Computed values

| crystal | symmetry | system | method | remark | result |
|---|---|---|---|---|---|
| ordered Ti2GaSn2.5Ge0.5 | Cm | - | r2SCAN meta-GGA | - | calculated band gap 0.00 eV |
| Ca3LaSe4 | Cmmm | uniaxial [010] strain of -2.25%, laterally clamped | PET-OMAD-S (machine-learned potential) | - | energy relative to the unstrained cell 5.662 meV/atom; uniaxial stress, positive in tension -3.240 GPa |
| IrNi7 | Fm-3m | +3% uniaxial strain along [001] | DFT (PBEsol) | - | calculated band gap 0.00 eV |
| Sr3C | Cmme | at 1 GPa | CHGNet 0.3.0 (machine-learned potential) | - | volume 33.8 Å³ per atom |
| Cd2Se2TeZn | P3m1 | - | DFT (PBEsol) | - | volume 28.1 Å³ per atom |
| Ni2Ti2Zn3 | C2/m | - | MACE-MPA-0 (machine-learned potential) | - | shear modulus (Hill average) 44.46 GPa; Young's modulus (Hill average) 118.0 GPa; Poisson's ratio (Hill average) 0.327; longitudinal speed of sound in a polycrystal 4.995 km/s; transverse speed of sound in a polycrystal 2.534 km/s; elastic Debye temperature 350.7 K |
| Cd3IrTa4 | Pmmm | - | N12 | - | density of states within about 0.2 eV of the Fermi level 0.592 states/eV per atom |
| C8H16N2O8S2 | P-1 | - | DD-RSH-CAM | - | calculated smallest direct gap 7.033 eV |
| OsRh8Ru | P2/m | - | DFT-LDA | - | density of states within about 0.2 eV of the Fermi level 1.171 states/eV per atom |
| FeGaIr2PdTi2Zn | I212121 | -2.4% [100] uniaxial strain | DFT (PBEsol) | - | lattice constant a 5.808 Å; lattice constant b 5.680 Å; lattice constant c 13.10 Å; density 11.95 g/cm³; mean distance to the nearest neighbour 2.575 Å; shortest distance from Zn to its first shell of neighbours 2.584 Å |
| Ga8Se5S3 | P3m1 | +1% biaxial strain in the (0001) plane | PET-MAD-S 1.6+D3(BJ) (machine-learned potential) | - | energy relative to the unstrained cell 1.864 meV/atom; mean in-plane stress, positive in tension 1.258 GPa |
| Al2GaInN3P | Ima2 | - | DFT (PBEsol) | doubtful: the gap is so narrow that the bands may be crossed or inverted | calculated band gap 0.07 eV |
| La2ZnPtO6 | C2/m | - | r2SCAN meta-GGA | - | hole mass (harmonic mean over directions) 1.785 m_e |
| dipotassium monoxide (K2O) | R-3m | - | HISS+SOC | - | calculated smallest direct gap 2.464 eV |
| CrTa7 | I4/mmm | - | optB86b-vdW | - | density of states within about 0.2 eV of the Fermi level 1.264 states/eV per atom |
| BeCdHgS3 | Imm2 | - | r2SCAN meta-GGA | - | volume 21.5 Å³ per atom |
| ordered Sr0.5Ca0.5F2 | P4/mmm | (001) in-plane biaxial strain of -1% | DFT (PBEsol) | - | calculated band gap 6.98 eV |
| rhombohedral perovskite CuLaO3 | - | -1% [0001] uniaxial strain | DFT (PBEsol) | - | calculated band gap 0.00 eV |
| PtS8TiZr2 | P2/m | - | HSE06+D3 | - | lattice constant a 6.144 Å; lattice constant b 3.561 Å; lattice constant c 11.63 Å; density 4.450 g/cm³; mean distance to the nearest neighbour 2.470 Å; β of the conventional cell 90.25 ° |
| TaNbW2Se6Te2 | P3m1 | - | rev-vdW-DF2 | - | calculated band gap 0.00 eV |
| As2In6N3P | P3m1 | P3m1 ordered phase, 33% dissimilar pairs | DFT (PBEsol) | - | volume 20.9 Å³ per atom |
| TlZr5 | Amm2 | - | r2SCAN meta-GGA | - | density of states within about 0.2 eV of the Fermi level 1.103 states/eV per atom; energy relative to the Cmmm structure 60.05 meV/atom |
| La4RhAg3 | Pmm2 | -2.25% biaxial strain in the (100) plane | r2SCAN+D3(BJ) | - | density of states within about 0.2 eV of the Fermi level 0.850 states/eV per atom; energy relative to the unstrained cell 6.528 meV/atom; mean in-plane stress, positive in tension -1.656 GPa |
| Bi2Nb6Zn | P-62m | using the Zr6ZnBi2 cell parameters | mBEEF | - | density of states within about 0.2 eV of the Fermi level 0.770 states/eV per atom |